Simulation summary

Task: estimate the PBE0-D3(BJ) result for the gas-phase reaction VO(OiPr)3 + H2O → VO(OH)(OiPr)2 + iPrOH.
Answer: imaginary frequency of the transition state (absolute value) 870 cm-1, length of the O-H bond being cleaved at the first-order saddle point 1.234 Å, length of the V-O bond being cleaved at the first-order saddle point 2.016 Å, length of the incipient O-H bond at the first-order saddle point 1.158 Å and length of the incipient V-O bond at the first-order saddle point 2.047 Å

Q: What does PBE0-D3(BJ) give for the gas-phase reaction SiMe3(NHSiMe3) + NH3 → SiMe3(NH2) + SiMe3(NH2)?
A: The imaginary frequency of the transition state (absolute value) is 748 cm-1, the length of the N-H bond being cleaved at the first-order saddle point is 1.142 Å, the length of the Si-N bond being cleaved at the first-order saddle point is 2.193 Å, the length of the incipient N-H bond at the first-order saddle point is 1.472 Å and the length of the incipient Si-N bond at the first-order saddle point is 1.911 Å.

Q: What does PBE0-D3(BJ) give for the gas-phase reaction CoCp2 + H2 → CoCpH + CpH (remark: a ground state's spin is unsure)?
A: The imaginary frequency of the transition state (absolute value) is 1100 cm-1, the H-H distance of the breaking bond at the TS is 1.238 Å, the length of the Co-C bond being cleaved at the first-order saddle point is 2.543 Å, the length of the incipient C-H bond at the first-order saddle point is 1.387 Å and the length of the incipient Co-H bond at the first-order saddle point is 1.500 Å.

Task: estimate the PBE0-D3(BJ) result for the gas-phase reaction Ir(EtCp)(cod) + H2O → Ir(OH)(cod) + EtCpH (cod: 1,5-cyclooctadiene).
Answer: imaginary frequency of the transition state (absolute value) 903 cm-1, length of the O-H bond being cleaved at the first-order saddle point 1.339 Å, length of the Ir-C bond being cleaved at the first-order saddle point 3.197 Å, length of the incipient C-H bond at the first-order saddle point 1.281 Å and length of the incipient Ir-O bond at the first-order saddle point 2.037 Å

Q: What does PBE0-D3(BJ) give for the gas-phase reaction SiF3(OiPr) → SiHF3 + Me2CO?
A: The imaginary frequency of the transition state (absolute value) is 504 cm-1, the length of the C-H bond being cleaved at the first-order saddle point is 1.676 Å, the length of the Si-O bond being cleaved at the first-order saddle point is 1.879 Å and the length of the incipient Si-H bond at the first-order saddle point is 1.568 Å.

Task: estimate the PBE0-D3(BJ) result for the gas-phase reaction AlF3 + H2O → AlF2(OH) + HF.
Answer: imaginary frequency of the transition state (absolute value) 47 cm-1, length of the O-H bond being cleaved at the first-order saddle point 1.696 Å, length of the Al-F bond being cleaved at the first-order saddle point 3.281 Å, length of the incipient F-H bond at the first-order saddle point 0.940 Å and length of the incipient Al-O bond at the first-order saddle point 1.696 Å

Task: estimate the PBE0-D3(BJ) result for the gas-phase reaction BiH2(NHMe) → BiH + MeNH2.
Answer: imaginary frequency of the transition state (absolute value) 1456 cm-1, length of the Bi-H bond being cleaved at the first-order saddle point 1.865 Å, length of the Bi-N bond being cleaved at the first-order saddle point 2.292 Å and length of the incipient N-H bond at the first-order saddle point 1.537 Å

Task: estimate the PBE0-D3(BJ) result for the gas-phase reaction B(OtBu)3 + HF → BF(OtBu)2 + tBuOH.
Answer: imaginary frequency of the transition state (absolute value) 888 cm-1, length of the F-H bond being cleaved at the first-order saddle point 1.225 Å, length of the B-O bond being cleaved at the first-order saddle point 1.522 Å, length of the incipient O-H bond at the first-order saddle point 1.133 Å and length of the incipient B-F bond at the first-order saddle point 1.799 Å

Task: estimate the PBE0-D3(BJ) result for the gas-phase reaction WOCl4 + H2 → W(O)HCl3 + HCl.
Answer: imaginary frequency of the transition state (absolute value) 280 cm-1, H-H distance of the breaking bond at the TS 1.034 Å, length of the W-Cl bond being cleaved at the first-order saddle point 2.668 Å, length of the incipient Cl-H bond at the first-order saddle point 1.485 Å and length of the incipient W-H bond at the first-order saddle point 1.789 Å

Q: What does PBE0-D3(BJ) give for the gas-phase reaction AlH2(OtBu) → AlH2(OH) + Me2C=CH2?
A: The imaginary frequency of the transition state (absolute value) is 1616 cm-1, the length of the C-H bond being cleaved at the first-order saddle point is 1.283 Å, the length of the O-C bond being cleaved at the first-order saddle point is 2.088 Å and the length of the incipient O-H bond at the first-order saddle point is 1.365 Å.

Q: What does PBE0-D3(BJ) give for the gas-phase reaction BiH2(OH) → BiH + H2O?
A: The imaginary frequency of the transition state (absolute value) is 1446 cm-1, the length of the Bi-H bond being cleaved at the first-order saddle point is 1.862 Å, the length of the Bi-O bond being cleaved at the first-order saddle point is 2.285 Å and the length of the incipient O-H bond at the first-order saddle point is 1.428 Å.

Q: What does PBE0-D3(BJ) give for the gas-phase reaction Al(iBu)3 + NH3 → Al(iBu)2(NH2) + isobutane?
A: The imaginary frequency of the transition state (absolute value) is 1428 cm-1, the length of the N-H bond being cleaved at the first-order saddle point is 1.314 Å, the length of the Al-C bond being cleaved at the first-order saddle point is 2.190 Å, the length of the incipient C-H bond at the first-order saddle point is 1.443 Å and the length of the incipient Al-N bond at the first-order saddle point is 1.930 Å.

Task: estimate the PBE0-D3(BJ) result for the gas-phase reaction Ru(allyl)2(CO)2 + NH3 → Ru(allyl)(NH2)(CO)2 + propene.
Answer: imaginary frequency of the transition state (absolute value) 1020 cm-1, length of the N-H bond being cleaved at the first-order saddle point 1.435 Å, length of the Ru-C bond being cleaved at the first-order saddle point 3.466 Å, length of the incipient C-H bond at the first-order saddle point 1.283 Å and length of the incipient Ru-N bond at the first-order saddle point 2.109 Å

Task: estimate the PBE0-D3(BJ) result for the gas-phase reaction Si(OEt)4 → Si(OH)(OEt)3 + C2H4.
Answer: imaginary frequency of the transition state (absolute value) 1758 cm-1, length of the C-H bond being cleaved at the first-order saddle point 1.312 Å, length of the O-C bond being cleaved at the first-order saddle point 2.017 Å and length of the incipient O-H bond at the first-order saddle point 1.370 Å

Task: estimate the PBE0-D3(BJ) result for the gas-phase reaction BEt3 + NH3 → BEt2(NH2) + C2H6.
Answer: imaginary frequency of the transition state (absolute value) 1398 cm-1, length of the N-H bond being cleaved at the first-order saddle point 1.314 Å, length of the B-C bond being cleaved at the first-order saddle point 1.862 Å, length of the incipient C-H bond at the first-order saddle point 1.374 Å and length of the incipient B-N bond at the first-order saddle point 1.592 Å

Q: What does PBE0-D3(BJ) give for the gas-phase reaction PH2(OtBu) → PH2(OH) + Me2C=CH2?
A: The imaginary frequency of the transition state (absolute value) is 1275 cm-1, the length of the C-H bond being cleaved at the first-order saddle point is 1.260 Å, the length of the O-C bond being cleaved at the first-order saddle point is 2.226 Å and the length of the incipient O-H bond at the first-order saddle point is 1.391 Å.